Calculated properties

* rhombohedral In6AsO12 in R-3: r2SCAN intraband plasma frequency 0.51 eV, r.m.s. Fermi speed 0.51 ×10⁵ m/s, electrical resistivity times electron MFP 108 ×10⁻¹⁶ Ω m², smallest intraband plasma frequency 0.49 eV, maximum plasma frequency 0.52 eV, ρ0λ along the best axis 105 ×10⁻¹⁶ Ω m²
* Nb2Fe3Pt in P63/mmc: r2SCAN intraband plasma frequency 2.46 eV, r.m.s. Fermi speed 1.74 ×10⁵ m/s, electrical resistivity times electron MFP 15.6 ×10⁻¹⁶ Ω m², smallest intraband plasma frequency 1.78 eV, maximum plasma frequency 2.74 eV, ρ0λ along the best axis 12.9 ×10⁻¹⁶ Ω m²
* trigonal LaGaSi2 in P-3m1: r2SCAN intraband plasma frequency 3.79 eV, r.m.s. Fermi speed 5.58 ×10⁵ m/s, electrical resistivity times electron MFP 21.9 ×10⁻¹⁶ Ω m², smallest intraband plasma frequency 2.11 eV, maximum plasma frequency 4.39 eV, ρ0λ along the best axis 16.9 ×10⁻¹⁶ Ω m²
* tetragonal CaPd2Al4 in P42/mnm: r2SCAN intraband plasma frequency 4.65 eV, r.m.s. Fermi speed 5.58 ×10⁵ m/s, electrical resistivity times electron MFP 15.0 ×10⁻¹⁶ Ω m², smallest intraband plasma frequency 4.56 eV, maximum plasma frequency 4.81 eV, ρ0λ along the best axis 14.9 ×10⁻¹⁶ Ω m²
* hexagonal MnPtAl in P63/mmc: r2SCAN intraband plasma frequency 6.42 eV, r.m.s. Fermi speed 8.68 ×10⁵ m/s, electrical resistivity times electron MFP 10.8 ×10⁻¹⁶ Ω m², smallest intraband plasma frequency 6.26 eV, maximum plasma frequency 6.75 eV, ρ0λ along the best axis 9.33 ×10⁻¹⁶ Ω m²
* monoclinic Ni3Rh7 in C2/m: r2SCAN intraband plasma frequency 5.58 eV, r.m.s. Fermi speed 3.76 ×10⁵ m/s, electrical resistivity times electron MFP 6.72 ×10⁻¹⁶ Ω m², smallest intraband plasma frequency 4.97 eV, maximum plasma frequency 6.07 eV, ρ0λ along the best axis 5.82 ×10⁻¹⁶ Ω m²
* tetragonal YSc2Pd2 in P4/mbm: r2SCAN intraband plasma frequency 2.43 eV, r.m.s. Fermi speed 2.43 ×10⁵ m/s, electrical resistivity times electron MFP 21.9 ×10⁻¹⁶ Ω m², smallest intraband plasma frequency 2.00 eV, maximum plasma frequency 3.11 eV, ρ0λ along the best axis 14.8 ×10⁻¹⁶ Ω m²
* cubic AcPd4Cd in F-43m: r2SCAN intraband plasma frequency 3.73 eV, r.m.s. Fermi speed 4.68 ×10⁵ m/s, electrical resistivity times electron MFP 17.1 ×10⁻¹⁶ Ω m²
* orthorhombic Ta5Nb in Cmmm: r2SCAN intraband plasma frequency 7.97 eV, r.m.s. Fermi speed 5.92 ×10⁵ m/s, electrical resistivity times electron MFP 4.86 ×10⁻¹⁶ Ω m², smallest intraband plasma frequency 7.59 eV, maximum plasma frequency 8.66 eV, ρ0λ along the best axis 4.05 ×10⁻¹⁶ Ω m²
* rhombohedral Ca2RuAl3 in R-3m: r2SCAN intraband plasma frequency 4.05 eV, r.m.s. Fermi speed 4.47 ×10⁵ m/s, electrical resistivity times electron MFP 14.5 ×10⁻¹⁶ Ω m², smallest intraband plasma frequency 3.75 eV, maximum plasma frequency 4.60 eV, ρ0λ along the best axis 11.4 ×10⁻¹⁶ Ω m²
* cubic Sc4RhZn in F-43m: r2SCAN intraband plasma frequency 1.13 eV, r.m.s. Fermi speed 1.02 ×10⁵ m/s, electrical resistivity times electron MFP 43.0 ×10⁻¹⁶ Ω m²
* Sr2MnPt4Ga3 in P-4m2: r2SCAN intraband plasma frequency 2.64 eV, r.m.s. Fermi speed 3.48 ×10⁵ m/s, electrical resistivity times electron MFP 26.8 ×10⁻¹⁶ Ω m², smallest intraband plasma frequency 2.37 eV, maximum plasma frequency 2.77 eV, ρ0λ along the best axis 23.8 ×10⁻¹⁶ Ω m²
* CaRhAsO6 in P-31c: r2SCAN intraband plasma frequency 0.46 eV, r.m.s. Fermi speed 1.01 ×10⁵ m/s, electrical resistivity times electron MFP 292 ×10⁻¹⁶ Ω m², smallest intraband plasma frequency 0.15 eV, maximum plasma frequency 0.56 eV, ρ0λ along the best axis 212 ×10⁻¹⁶ Ω m²
* tetragonal Ag9Au2Zn in P4/mmm: r2SCAN intraband plasma frequency 7.59 eV, r.m.s. Fermi speed 12.1 ×10⁵ m/s, electrical resistivity times electron MFP 10.7 ×10⁻¹⁶ Ω m², smallest intraband plasma frequency 7.55 eV, maximum plasma frequency 7.61 eV, ρ0λ along the best axis 10.5 ×10⁻¹⁶ Ω m²
* orthorhombic Sc6AuZn5 in Cmmm: r2SCAN intraband plasma frequency 3.53 eV, r.m.s. Fermi speed 3.61 ×10⁵ m/s, electrical resistivity times electron MFP 15.1 ×10⁻¹⁶ Ω m², smallest intraband plasma frequency 2.86 eV, maximum plasma frequency 4.07 eV, ρ0λ along the best axis 11.5 ×10⁻¹⁶ Ω m²
* tetragonal Hf2NbFe5B2 in P4/mbm: r2SCAN intraband plasma frequency 1.79 eV, r.m.s. Fermi speed 2.80 ×10⁵ m/s, electrical resistivity times electron MFP 46.8 ×10⁻¹⁶ Ω m², smallest intraband plasma frequency 1.69 eV, maximum plasma frequency 1.97 eV, ρ0λ along the best axis 43.1 ×10⁻¹⁶ Ω m²
* monoclinic Pd3Bi2Te2 in C2/m: r2SCAN intraband plasma frequency 3.29 eV, r.m.s. Fermi speed 6.08 ×10⁵ m/s, electrical resistivity times electron MFP 28.6 ×10⁻¹⁶ Ω m², smallest intraband plasma frequency 3.17 eV, maximum plasma frequency 3.44 eV, ρ0λ along the best axis 26.6 ×10⁻¹⁶ Ω m²
* orthorhombic CoPdRh2O6 in Cmmm: r²SCAN+U intraband plasma frequency 1.68 eV, r.m.s. Fermi speed 1.53 ×10⁵ m/s, electrical resistivity times electron MFP 30.9 ×10⁻¹⁶ Ω m², smallest intraband plasma frequency 1.23 eV, maximum plasma frequency 2.29 eV, ρ0λ along the best axis 20.4 ×10⁻¹⁶ Ω m²
* NiPt2Zn in Cmmm: r2SCAN intraband plasma frequency 6.03 eV, r.m.s. Fermi speed 5.85 ×10⁵ m/s, electrical resistivity times electron MFP 8.75 ×10⁻¹⁶ Ω m², smallest intraband plasma frequency 5.42 eV, maximum plasma frequency 6.31 eV, ρ0λ along the best axis 7.85 ×10⁻¹⁶ Ω m²
* monoclinic Ta2NiSi2 in C2/m: r2SCAN intraband plasma frequency 2.23 eV, r.m.s. Fermi speed 4.62 ×10⁵ m/s, electrical resistivity times electron MFP 47.0 ×10⁻¹⁶ Ω m², smallest intraband plasma frequency 2.09 eV, maximum plasma frequency 2.41 eV, ρ0λ along the best axis 42.7 ×10⁻¹⁶ Ω m²
* orthorhombic Nb12AlSn3 in Pmmm: r2SCAN intraband plasma frequency 2.94 eV, r.m.s. Fermi speed 2.09 ×10⁵ m/s, electrical resistivity times electron MFP 13.1 ×10⁻¹⁶ Ω m², smallest intraband plasma frequency 2.86 eV, maximum plasma frequency 3.01 eV, ρ0λ along the best axis 12.8 ×10⁻¹⁶ Ω m²
* tetragonal TiNbC2 in P4/mmm: r2SCAN intraband plasma frequency 6.01 eV, r.m.s. Fermi speed 7.06 ×10⁵ m/s, electrical resistivity times electron MFP 9.80 ×10⁻¹⁶ Ω m², smallest intraband plasma frequency 5.93 eV, maximum plasma frequency 6.17 eV, ρ0λ along the best axis 9.53 ×10⁻¹⁶ Ω m²
* monoclinic CaLaCuFeO6 in Pc: r²SCAN+U intraband plasma frequency 2.61 eV, r.m.s. Fermi speed 4.42 ×10⁵ m/s, electrical resistivity times electron MFP 32.4 ×10⁻¹⁶ Ω m², smallest intraband plasma frequency 2.58 eV, maximum plasma frequency 2.65 eV, ρ0λ along the best axis 31.6 ×10⁻¹⁶ Ω m²
* tetragonal ZrPd6Zn in P4/mmm: r2SCAN intraband plasma frequency 3.94 eV, r.m.s. Fermi speed 4.16 ×10⁵ m/s, electrical resistivity times electron MFP 15.7 ×10⁻¹⁶ Ω m², smallest intraband plasma frequency 3.79 eV, maximum plasma frequency 4.22 eV, ρ0λ along the best axis 12.6 ×10⁻¹⁶ Ω m²
* orthorhombic TiNb2Ge6 in C222: r2SCAN intraband plasma frequency 3.62 eV, r.m.s. Fermi speed 5.98 ×10⁵ m/s, electrical resistivity times electron MFP 24.0 ×10⁻¹⁶ Ω m², smallest intraband plasma frequency 3.41 eV, maximum plasma frequency 3.97 eV, ρ0λ along the best axis 22.4 ×10⁻¹⁶ Ω m²
* Ba5Ga5Sb in P-6m2: r2SCAN intraband plasma frequency 1.33 eV, r.m.s. Fermi speed 3.12 ×10⁵ m/s, electrical resistivity times electron MFP 90.3 ×10⁻¹⁶ Ω m², smallest intraband plasma frequency 1.19 eV, maximum plasma frequency 1.40 eV, ρ0λ along the best axis 85.4 ×10⁻¹⁶ Ω m²
* tetragonal Pd3AgAu4 in I4/mmm: r2SCAN intraband plasma frequency 5.23 eV, r.m.s. Fermi speed 7.57 ×10⁵ m/s, electrical resistivity times electron MFP 14.9 ×10⁻¹⁶ Ω m², smallest intraband plasma frequency 4.77 eV, maximum plasma frequency 5.45 eV, ρ0λ along the best axis 13.5 ×10⁻¹⁶ Ω m²
* kappa-Zr9Mo4O3: r2SCAN intraband plasma frequency 1.88 eV, r.m.s. Fermi speed 1.94 ×10⁵ m/s, electrical resistivity times electron MFP 29.0 ×10⁻¹⁶ Ω m², smallest intraband plasma frequency 1.53 eV, maximum plasma frequency 2.42 eV, ρ0λ along the best axis 18.5 ×10⁻¹⁶ Ω m²
* orthorhombic Y4AsSe3 in Cmmm: r2SCAN intraband plasma frequency 4.53 eV, r.m.s. Fermi speed 6.85 ×10⁵ m/s, electrical resistivity times electron MFP 17.5 ×10⁻¹⁶ Ω m², smallest intraband plasma frequency 4.26 eV, maximum plasma frequency 4.77 eV, ρ0λ along the best axis 16.2 ×10⁻¹⁶ Ω m²
* tetragonal BaSrSb in P4/nmm: r²SCAN+rVV10 intraband plasma frequency 0.53 eV, r.m.s. Fermi speed 2.13 ×10⁵ m/s, electrical resistivity times electron MFP 425 ×10⁻¹⁶ Ω m², smallest intraband plasma frequency 0.36 eV, maximum plasma frequency 0.60 eV, ρ0λ along the best axis 371 ×10⁻¹⁶ Ω m²
* tetragonal LaY4Pd5 in P4/mmm: r2SCAN intraband plasma frequency 5.03 eV, r.m.s. Fermi speed 5.88 ×10⁵ m/s, electrical resistivity times electron MFP 12.0 ×10⁻¹⁶ Ω m², smallest intraband plasma frequency 3.88 eV, maximum plasma frequency 5.52 eV, ρ0λ along the best axis 10.0 ×10⁻¹⁶ Ω m²
* Ca4Ga3Al in Pmm2: r2SCAN intraband plasma frequency 4.05 eV, r.m.s. Fermi speed 6.07 ×10⁵ m/s, electrical resistivity times electron MFP 19.5 ×10⁻¹⁶ Ω m², smallest intraband plasma frequency 2.11 eV, maximum plasma frequency 6.06 eV, ρ0λ along the best axis 9.66 ×10⁻¹⁶ Ω m²